compound & symmetry & system & functional & remark & result \\
\hline
shorted capacitor of wurtzite Al0.67Sc0.33N (0001) on Mo(110) and under Ti-ended TiN(111) & - & 8 cation planes thick, ordered alloy with zigzag chains of the rarer cation, bcc Mo and rock-salt TiN strained to fit the film, abrupt single-domain model, polarized away from the top interface & PBEsol with a finer k-mesh on r²SCAN+rVV10 geometries & the same calculation in HSE06 missed its lab check; the top electrode is strained by up to 5.6% & electron barrier height for polarization directed away from the interface 0.52 eV; n-type Schottky barrier with polarisation pointing towards the interface 1.20 eV; hole barrier height for polarization directed away from the interface 2.36 eV; Φ_p (P pointing toward the interface) 1.67 eV \\
bare monoclinic HfO2(-111) & - & surface Hf atom (bonded to 6 O, and to C of the adsorbate; 0.8 Å below the adsorbate-free surface's top heavy atom) beside intact adsorbed AlMe3, coverage 0.76 per nm² & r²SCAN+rVV10 & - & minimum bond distance r_min(Hf–O) 2.08 Å; length of the longest hafnium–oxygen bond 2.26 Å; length of the Hf-C bond to the adsorbed species 2.52 Å \\
clean niobium (110) surface & - & ordered monolayer of the phosphonic acid C4H11O3P (R-PO(OH)2 → RPO3H* + ½ H2, R = butyl), packing density 5.21 molecules/nm², 2 per supercell & BEEF-vdW on rev-vdW-DF2 geometries & this kind of calculation missed its lab check; such changes were mostly too negative & WF shift vs. uncoated substrate -2.41 eV \\
H interstitial in 4:1:1 (In:Sn:Zn) amorphous In-Sn-Zn oxide & - & number of atoms: 150, sample index: 3 & HSE06 (relaxed in HSE06) & a learned potential made the glass; not checked against measurements; the RPA puts such levels lower in energy & position of the (+1/-1) defect level below the bottom of the conduction band (energetically most favourable site for each charge, hydride centres only at -1) -1.36 eV; energy of the conduction band minimum relative to the (+1/-1) transition level, between each charge state's most favourable site -1.05 eV \\
HfF₄(100) facet & - & reaction Hf(N2H4)2* + 4 F* → Hf vacancy + HfF4(N2H4)2(g) at a top Hf atom (originally bonded to 6 F), 1.52 nm² surface cell & rev-vdW-DF2//r²SCAN+rVV10 & not checked against measurements & desorption energy (E_des) of the etch product 3.63 eV \\
amorphous In-Zn oxide (In:Zn = 2:1) & - & H atom (neighbours In at 1.77 Å (which has 4 O), In at 2.26 Å (5 O); nearest O at 2.76 and 2.83 Å) at an O vacancy holding two H (charge +2; as one H on metal and a hydroxyl; the missing O was bonded to 4 In; nearest metals In at 2.1 Å, In at 2.3 Å, In at 2.3 Å, In at 2.7 Å and Zn at 3.7 Å) & LAK on r²SCAN geometries & such values missed their lab check, which had only other elements; a learned potential made the glass & ²H NMR quadrupolar coupling parameter C_Q 0.066 MHz; EFG asymmetry parameter η 0.11 \\
non-crystalline In-Zn oxide of metal composition In:Zn = 1:5 & - & O atom (bonded to 1 In and 3 Zn; 3.13 Å from the defect) at interstitial H (charge -1; as H on metal; nearest metals Zn at 1.7 Å, Zn at 1.7 Å, Zn at 1.7 Å, Zn at 3.3 Å and Zn at 3.4 Å) & r²SCAN & not checked against measurements; a learned potential made the glass; usually not the lowest form at this charge; without the cell's charged background, about 0.2 eV higher per unit of positive charge; with the core hole its sign may differ & O 1s binding energy shift in the initial-state approximation, relative to the O mean in the pristine film 0.22 eV; change in the atom's initial-state O 1s binding energy on introducing the defect 0.01 eV \\
tetragonal HfSiO₄ & I4₁/amd & Ti_Hf-F_O associate, charge 0, spin 1/2, about Cs symmetry, nucleus: Si with 4 O at 1.63 to 1.64 Å, 3.58 Å from the atom with the most spin & PBEsol on HSE06 geometries & - & Voronoi atomic spin population ρ 0.001 electrons \\
gaseous CH2Br & - & name: bromomethyl radical & binary-encounter-Bethe (BEB) theory on G0W0 levels//ωB97X-D3(BJ) & not checked against measurements & total electron impact ionisation cross-section at 10 eV 0.114 Å²; total electron impact ionisation cross-section at 12 eV 0.460 Å²; total electron impact ionisation cross-section at 15 eV 1.43 Å²; total electron impact ionisation cross-section at 20 eV 3.13 Å²; total electron impact ionisation cross-section at 30 eV 5.36 Å²; total electron impact ionisation cross-section at 50 eV 6.97 Å² \\
polar orthorhombic (Pca21) Hf₀.₅Zr₀.₅O₂ with Tm on 6.25% of the cation sites and compensating vacancies on 1.56% of the O sites & - & stress-free cell, one SQS of composition Hf₁₅Zr₁₅Tm₂O₆₃, uniform +P to -P reversal, polar ↔ spacer layers & DFT-LDA & the same calculation in r2SCAN+rVV10 missed its lab check; real films switch at far lower fields & intrinsic E_c from the steepest slope of the path (forward) 9.4 MV/cm; ideal coercive field from the steepest point of the switching energy profile, backward 8.6 MV/cm \\
pristine am-Al₂O₃ surface & - & C atom (bonded to 2 C and O, and to O of the surface) of intact adsorbed acetylacetone (enol), adsorbed at an areal density of 0.90/nm² & HSE06 ΔSCF on r²SCAN+rVV10 geometries & not checked against measurements; one small patch, and a learned potential made the glass; at best metastable, as a reacted form is lower & C 1s core-level binding energy shift ΔE_B referenced to C bonded to O and 2 C in the free Hacac molecule (1.25, 1.43 and 1.50 Å from its heavy neighbors) 1.30 eV \\
zinc-blende GaAs & F-43m & Ta on Ga's site, charge +2, atom: Ga with 4 As at 2.44 to 2.53 Å, 4.1 Å from the defect & PBEsol ΔSCF on r²SCAN geometries & such values missed their lab check, which had only other elements; one k-point can split like atoms by about 0.3 eV & Ga 2p BE shift vs. pristine crystal 0.46 eV \\
clean silicon (111)-2×2 with adatoms & - & band of the rock of GeH3 bonded to Si (mixed with the motion of the slab's own bonds; 4 modes per cell) at the reacting site after the step Ge2H6(g) → GeH3* + GeH3* (at an adatom and the nearest rest atom (bare Si and bare Si)), cell area 1.5 nm² & r²SCAN+rVV10 & not checked against measurements; the product may have lower forms & integrated IR absorption intensity per cell, polarised along the surface normal 0.0 km/mol \\
Ga-site-doped GaP (F-43m) with 3.9×10²⁰ Mg atoms per cm³ (1.56% of that sublattice) & - & periodic dopants in the neutral charge state, lattice vectors of the r2SCAN-relaxed undoped host, spin-orbit effects omitted & r²SCAN & not checked against measurements & depth of the Fermi level below the VBM (pristine host, same hole density, compensating jellium) 0.137 eV \\
polar orthorhombic (Pca21) HfO2 with La on 6.25% of the cation sites, compensating vacancies on 1.56% of the O sites and uncompensated vacancies on 3.12% of the O sites & - & stress-free, one quasi-random Hf30La2O61 cell, uniform polarization reversal with the polar and spacer layers swapping roles & r²SCAN+rVV10 & not checked against measurements; an electronic state is unsure & energy offset of the reversed-polarization state from the starting state, without dopant migration 31.2 meV per formula unit; P_sp (half the switching charge along c) 51.8 μC/cm2 \\
non-crystalline In-Ga oxide of metal composition In:Ga = 1:5 & - & Ga atom (bonded to 4 O; to 5 O without the defect; 2.36 Å from the defect) at an O vacancy with one H 2.9 Å away (charge -1; as H on metal; the missing O was bonded to 4 Ga; the metals nearest to the vacant site are Ga at 1.4 Å, Ga at 1.5 Å, Ga at 2.4 Å, Ga at 3.5 Å and Ga at 3.8 Å) & r²SCAN & not checked against measurements; a learned potential made the glass; metals trap two of the electrons, and in HSE06 such forms are almost never as stable as charge +1; without the cell's charged background, about 0.2 eV higher per unit of positive charge; with the core hole its sign may differ & Ga 1s binding energy shift in the initial-state approximation, relative to the Ga mean in the pristine film -0.20 eV; change in the atom's initial-state Ga 1s binding energy on introducing the defect -0.26 eV \\
a C vacancy near the interface of SiO2 on the polar faces of 4H-SiC (model 3) & - & 0.7 Å into the 4H-SiC from interface 2, the C face, (000-1), of 4H-SiC against SiO2, at a site bonded to 4 Si & HISS & one site in one model; the defect moves or rebonds away from this site; includes a wider rearrangement of the stack; not converged with the cell's size; the same calculation in HSE06 missed its lab check & Fermi level above the 4H-SiC VBM at which charge states +2 and 0 have equal formation energy 1.35 eV \\
a-InGaZnO (In:Ga:Zn = 1:4:1) & - & Ga atom (bonded to 5 O; to 4 O without the defect; 3.77 Å from the defect) at interstitial H (charge -1; as H on metal; nearest metals Ga at 1.6 Å, Ga at 1.8 Å, Zn at 2.8 Å, Ga at 3.1 Å and In at 3.2 Å) & HSE06 on r²SCAN geometries & such values missed their lab check; a learned potential made the glass; usually not the lowest form at this charge & ⁷¹Ga NMR quadrupolar coupling parameter C_Q -11.7 MHz \\
vacancy-compensated La-doped ZrO₂ in the antipolar Pbca structure, 6.25% La on cation sites, 1.56% V_O on O sites & - & film constrained in plane to the (001) net of the polar phase, biaxially strained by +2%, own lowest-energy orientation, alloy modeled by one Zr₃₀La₂O₆₃ SQS & GGA-PBEsol & not checked against measurements & shortest axis of the pseudocubic unit cell 4.974 Å; second-longest pseudocubic lattice parameter 5.178 Å; long-axis lattice parameter of the pseudocubic cell 5.390 Å \\
N₂O(ads) → N₂(ads) + O(ads) on MeCp-covered Ir(111) (1.9 MeCp/nm²) & - & surface cell area 1.61 nm² & optB88-vdW//rev-vdW-DF2 & the same calculation in rev-vdW-DF2 missed its lab check on clean surfaces' barriers; the clean surface's cell may differ in width & transition-state energy relative to that on the clean surface, both referenced to the gas phase -0.34 eV \\
cubic RuAl & Pm3̄m & scandium diffusion by exchange with a vacancy, Al-site substitutional–vacancy pair, vacancy also on the Al site & optB86b-vdW on r²SCAN geometries & not checked against measurements; a structure wasn't relaxed in its final electronic state; an upper bound; activation energies built on it missed their lab check & activation energy for migration in three dimensions 3.13 eV; highest saddle-point energy for solute jumps, relative to the most stable solute–vacancy pair 2.87 eV \\
the gas-phase ligand exchange IrCl(CO)3 + SiH2I2 → IrI(CO)3 + SiH2ClI & - & - & ωB97X-D3(BJ) & - & Ir-I distance (new bond, first product) 2.62 Å; Mayer bond order of the first product's new iridium–iodine bond 0.75; Hirshfeld atomic charge of iridium in product 1 -0.04 e; Si-Cl bond length in the second product (bond formed by the reaction) 2.04 Å; MBO of the newly formed Si–Cl bond in product 2 1.18; q_Hirshfeld(Si) in product 2 0.30 e \\
(0001)-oriented β-Si₃N₄ with 6.0 NH₂ and 6.0 NH surface species per nm² & - & band of the Si-C stretch of CH3 bonded to Si (the lower in wavenumber of 2 such; one mode per cell) at the reacting site after the step N-H* + SiMe2(NMe2)2 → N-SiMe(NMe2)2* + CH4, cell area 1.5 nm² & GGA-PBEsol & not checked against measurements; the product may have lower forms & integrated IR absorption intensity per cell, polarised along the surface normal 4.0 km/mol \\
a-InGaZnO (In:Ga:Zn = 1:3:6) & - & O atom (bonded to 1 Ga and 2 Zn; to 1 Ga and 3 Zn without the defect; 2.61 Å from the defect) at an O vacancy holding one H (charge +1; as H on metal; the missing O was bonded to 1 Ga and 3 Zn; nearest metals Zn at 1.8 Å, Zn at 1.8 Å, Zn at 2.7 Å, Zn at 2.9 Å and Ga at 2.9 Å) & LAK on r²SCAN geometries & such values missed their lab check; a learned potential made the glass; includes a lasting rearrangement of the glass & ¹⁷O quadrupolar coupling constant C_Q 4.32 MHz \\
hydrogenated amorphous silicon carbide (SiC:H) with 42% H (modelled as Si40C44H60) & - & reaction Si-CH3 + H2S → Si-SH + CH4 of one molecule with one Si-CH3 bond, mean over 3 typical bonds & rev-vdW-DF2 on r²SCAN+rVV10 geometries & barely checked against measurements; the glass is a bond-switching model; probably about 0.2 eV too low, to judge by coupled cluster on molecules & ΔE‡ (relative to the separated gas molecule and glass) 2.29 eV; reaction barrier measured from the molecule's most stable state beside the bond 1.81 eV \\
Sb₂Te₃ & - & PKA on the Te sublattice, tetradymite structure, site with 3 Sb neighbours, 140 atoms, T = 0 K, r2SCAN+rVV10 lattice, knock-on along [0.68 -1 0.32 0.05] at 28° to the closest bond direction, path passing 1.2 Å from the Te atom 4.1 Å ahead & r²SCAN molecular dynamics & - & max. KE of any other atom (E_PKA = 20.6 eV) 7.3 eV \\
N on O's site with added H near the interface of amorphous SiO2 on β-Ga2O3(-201) & - & 3.1 Å into the β-Ga2O3 from interface 1 & TASK & one site in one model; a metastable level in HSE06; the passivant doesn't stay bonded at the defect; the same calculation in HSE06 missed its lab check & (+2/+1) charge transition level above the VBM of β-Ga₂O₃ 0.09 eV; (+1/0) charge transition level above the VBM of β-Ga₂O₃ 0.19 eV \\
bixbyite In₂O₃ & Ia3̄ & Hᵢ-Mo_In associate, In site in a shell of 6 O, mean radius 2.19 Å, charge states +3 and +2 with net moments of 1 μB and 2 μB respectively & DD-r²SCAN & a lower electronic state was found; the pair isn't bound at some charges; the host also self-traps holes; from an extrapolated curve; such barriers missed their lab check, and real ones can be far lower & height of the crossing point above the initial-state minimum in the configuration coordinate diagram, hole capture at q = +2 0.39 eV \\
amorphous In-Zn oxide (In:Zn = 5:1) & - & O atom (of a hydroxyl; neighbours In at 2.26 Å (which has 6 O), In at 2.38 Å (6 O), In at 2.46 Å (6 O); H at 0.970 Å; 0.97 Å from the defect) at interstitial H (charge -1; as a hydroxyl; nearest metals In at 2.5 Å, In at 2.5 Å, In at 2.6 Å, In at 2.9 Å and In at 2.9 Å) & HSE06 on r²SCAN geometries & such values missed their lab check; a learned potential made the glass; the structure isn't a minimum in HSE06; it may ionize in a larger cell; metals trap two of the electrons, and in HSE06 such forms are almost never as stable as charge +1; includes a lasting rearrangement of the glass & ¹⁷O quadrupolar coupling constant C_Q -5.36 MHz; EFG asymmetry parameter η 0.36 \\
monoclinic ZrO2 & P21/c & Mn on Zr's site, charge -2, spin 5/2, about C1 symmetry, nucleus: Mn with 7 O at 2.09 to 2.45 Å, part of the defect and with the most spin & HSE & transition-metal guests' couplings missed their lab check; the orbital term is left out, and may be large & ⁵⁵Mn A-tensor principal component (smallest in magnitude) -167 MHz; intermediate-magnitude principal value of the ⁵⁵Mn hyperfine tensor -167 MHz; ⁵⁵Mn principal hyperfine coupling constant (largest in magnitude) -169 MHz; ⁵⁵Mn A_iso (core-polarisation contribution) -240 MHz \\
W adatom on WSi₂(110) (C11b, Si/W-terminated) & - & bulk-truncated surface & RPBE + transition-state theory with r²SCAN vibrations & the same calculation in r2SCAN missed its lab check on pure metals' adatoms; its lowest form is W on Si's site plus Si adatom; this ideal face wouldn't be stable in equilibrium; may not be converged with the cell's size & log10 of the surface mass-transport diffusivity δD (cm³/s) at 100 °C across [1̄10], stoichiometric crystal -58.9; log10 of the surface mass-transport diffusivity δD (cm³/s) at 300 °C across [1̄10], stoichiometric crystal -41.7; log10 of the surface mass-transport diffusivity δD (cm³/s) at 400 °C across [1̄10], stoichiometric crystal -36.9 \\
a-Al₂O₃ on (2̄01)-oriented β-Ga₂O₃ & - & Al atom (bonded to 4 O at 1.80 to 1.88 Å; 1.9 Å from the defect's centre; 4.1 Å into the amorphous Al2O3 from the interface) at an O vacancy (charge +1; spin moment 1 μB; 4.4 Å into the amorphous Al2O3 from the interface) in a stack & HSE06 ΔSCF & atoms' shifts narrowly missed their lab check; one small model of the interface; the glass has partly ordered; the mean of any spin-split line; the frozen core made Al's shifts 12% off in test molecules & core-level shift (CLS) of Al 2p from its mean binding energy inside the pristine (defect-free) amorphous Al₂O₃ 0.04 eV \\